DFT results

Within PBEsol ΔSCF on r2SCAN+rVV10 geometries, a Br atom (bonded to Ti of the surface; accepting an H bond from O) of reacted HBr (split into Br (on Ti) and H (on O)) on chlorinated rutile TiO2(110), with 2.6 terminal Cl and 2.6 bridging Cl per nm² (surface coverage 0.87 nm⁻²) (remark: its lab check passed, but had no case like this; other products may be lower) is found to have an EB(Br 3d5/2) (adsorbate-free surface E_vac = 0, calibrated to one experimental line) of 74.40 eV.

A Br atom (bonded to Si of the surface; one of 2 alike) of reacted Br2 (split into 2 × Br (on Si)) on hydrogen-terminated silicon (111) with one hydrogen atom on each outermost silicon atom (surface coverage 0.87 nm⁻²) was studied in r2SCAN ΔSCF on r2SCAN+rVV10 geometries (remark: its lab check passed, but had no case like this; other products may be lower), where its EB(Br 3d5/2) (adsorbate-free surface E_vac = 0, calibrated to one experimental line) equals 73.96 eV.

A Br atom (bonded to Al of the surface; accepting an H bond from O) of reacted HBr (split into Br (on Al) and H (on O)) on pristine (1-102) facet of α-phase Al2O3 (surface coverage 0.82 nm⁻²) was studied in r2SCAN ΔSCF on r2SCAN+rVV10 geometries (remark: its lab check passed, but had no case like this; other products may be lower), where its EB(Br 3d5/2) (adsorbate-free surface E_vac = 0, calibrated to one experimental line) equals 73.82 eV.